* trigonal Hg3Mg3Se5Te in P3m1: DFT-PBEsol polycrystalline shear modulus in the Voigt-Reuss-Hill approximation 13.51 GPa, polycrystalline Young's modulus (Hill) 36.97 GPa, elastic stiffness constant C11 71.17 GPa, elastic stiffness constant C12 39.33 GPa, elastic stiffness constant C13 32.44 GPa, elastic stiffness constant C33 69.84 GPa
* cubic bismuth nickel oxide in Pm-3m: DFT-PBEsol mean density of states in a window of roughly ±0.2 eV centred on E_F 0.400 states/eV per atom, E − E(R-3c) 82.35 meV per atom